Computed values

formula	symmetry	theory	result
SrPd(PO4)2	C2/c	r2SCAN meta-GGA	zz component of the Sr electric-field-gradient tensor in its principal axis system -6.16 ×10²¹ V/m²; EFG asymmetry parameter η at the Sr site 0.35; Sr quadrupolar coupling constant CQ (absolute value) 45.5 MHz; Sr NQR frequency ν_NQR (highest line) 7.50 MHz; zz component of the P electric-field-gradient tensor in its principal axis system -2.70 ×10²¹ V/m²; EFG asymmetry parameter η at the P site 0.26
C₈H₁₂B₂N₄O₅	P2₁2₁2	r2SCAN+rVV10	zz component of the B electric-field-gradient tensor in its principal axis system 2.94 ×10²¹ V/m²; EFG asymmetry parameter η at the B site 0.20; B quadrupolar coupling constant CQ (absolute value) 2.88 MHz; B NQR frequency ν_NQR (highest line) 1.45 MHz
HfZr2Pt9	P4/mmm	r2SCAN meta-GGA	zz component of the Hf electric-field-gradient tensor in its principal axis system -0.57 ×10²¹ V/m²; EFG asymmetry parameter η at the Hf site 0.00; Hf quadrupolar coupling constant CQ (absolute value) 46.2 MHz; Hf NQR frequency ν_NQR (highest line) 9.90 MHz; zz component of the Zr electric-field-gradient tensor in its principal axis system 0.16 ×10²¹ V/m²; EFG asymmetry parameter η at the Zr site 0.00
Cs₂Li₁₂Te₇	P3̄	r2SCAN+rVV10	zz component of the Cs electric-field-gradient tensor in its principal axis system -2.14 ×10²¹ V/m²; EFG asymmetry parameter η at the Cs site 0.00; Cs quadrupolar coupling constant CQ (absolute value) 0.177 MHz; Cs NQR frequency ν_NQR (highest line) 0.038 MHz
CsAgRu₂O₈	R3̄	r2SCAN meta-GGA	zz component of the Cs electric-field-gradient tensor in its principal axis system 3.13 ×10²¹ V/m²; EFG asymmetry parameter η at the Cs site 0.00; Cs quadrupolar coupling constant CQ (absolute value) 0.260 MHz; Cs NQR frequency ν_NQR (highest line) 0.056 MHz; zz component of the Ag electric-field-gradient tensor in its principal axis system 0.64 ×10²¹ V/m²; EFG asymmetry parameter η at the Ag site 0.00
La₂NiRh₄Sn₃	P4̄m2	r2SCAN meta-GGA	zz component of the La electric-field-gradient tensor in its principal axis system 2.78 ×10²¹ V/m²; EFG asymmetry parameter η at the La site 0.19; La quadrupolar coupling constant CQ (absolute value) 13.9 MHz; La NQR frequency ν_NQR (highest line) 2.96 MHz; zz component of the Ni electric-field-gradient tensor in its principal axis system -0.08 ×10²¹ V/m²; EFG asymmetry parameter η at the Ni site 0.00
Pd₂BiSb	Pbcm	r2SCAN meta-GGA	zz component of the Bi electric-field-gradient tensor in its principal axis system 7.97 ×10²¹ V/m²; EFG asymmetry parameter η at the Bi site 0.88; Bi quadrupolar coupling constant CQ (absolute value) 81.3 MHz; Bi NQR frequency ν_NQR (highest line) 12.7 MHz; zz component of the Sb electric-field-gradient tensor in its principal axis system 3.80 ×10²¹ V/m²; EFG asymmetry parameter η at the Sb site 0.73
SrAg₃In	Imma	r2SCAN meta-GGA	zz component of the Sr electric-field-gradient tensor in its principal axis system 3.18 ×10²¹ V/m²; EFG asymmetry parameter η at the Sr site 0.06; Sr quadrupolar coupling constant CQ (absolute value) 23.4 MHz; Sr NQR frequency ν_NQR (highest line) 3.91 MHz; zz component of the In electric-field-gradient tensor in its principal axis system 8.16 ×10²¹ V/m²; EFG asymmetry parameter η at the In site 0.50